{"compound": "AlLiN4Si2", "space_group": "I-4, #82", "method": "r2SCAN", "volume [Å³ per atom]": 9.6}
{"compound": "Al14Ir19Si28", "space_group": "I4/mmm, #139", "method": "r2SCAN", "bulk modulus [GPa]": 188}
{"compound": "KB21H18", "space_group": "P63/m", "method": "r2SCAN", "bulk modulus [GPa]": 9}
{"compound": "B3O6Sb", "space_group": "R32, #155", "method": "HSE06", "theoretical least direct gap [eV]": 5.99, "density [g/cm³]": 2.90}